formula  symmetry  method  result
ScHfAg6  Pmm2, orthorhombic  r2SCAN  interband part of Im ε(ω) at a photon energy of 3 eV 8.6; interband part of Im ε(ω) at a photon energy of 5 eV 7.1
Cs3InAs2  Ibam, orthorhombic  r²SCAN+rVV10  mean Bader atomic volume of cesium 40.9 Å³; mean Bader atomic volume of indium 22.5 Å³; mean Bader atomic volume of arsenic 43.9 Å³
PbAl2(SeO3)4  P1, triclinic  r2SCAN  ΔE_f -1.6 eV atom⁻¹
Ca3Y2ScSe6  C2/m, monoclinic  r2SCAN  closest Sc–Se contact distance 2.81 Å; closest Y–Se contact distance 2.86 Å; closest Ca–Se contact distance 2.90 Å
Mn2CoNi  P4/mmm, tetragonal  r2SCAN  average Bader charge of Mn 0.52 e; average Bader charge of Co -0.49 e; average Bader charge of Ni -0.56 e
Ce6Pd12In5  P6_3/mcm, hexagonal  r2SCAN  PDOS(E_F) of cerium 5d orbitals per eV per atom of Ce 0.68; PDOS(E_F) of cerium 4f orbitals per eV per atom of Ce 1.18; PDOS(E_F) of palladium 4d orbitals per eV per atom of Pd 0.17; PDOS(E_F) of indium 5s orbitals per eV per atom of In 0.036; PDOS(E_F) of indium 5p orbitals per eV per atom of In 0.63
TaPd8Au2  C2/m, monoclinic  r2SCAN  Fermi-level density of states g(E_F) in the presence of SOC 0.33 per eV per atom
LaMg9Pd2  I41/amd  r2SCAN  resistivity–mean free path product along the worst axis 24.6 ×10⁻¹⁶ Ω m²